Ba₃Hf₂GeO₉ [No. 164] / DD-r2SCANH with spin-orbit coupling / excess of the smallest direct bandgap over the fundamental bandgap at the DD-r2SCANH level: 0.21 eV
TlTaCl₆ [No. 15] / rev-vdW-DF2 / ΔE_hydrolysis (to HCl): -0.31 eV per H₂O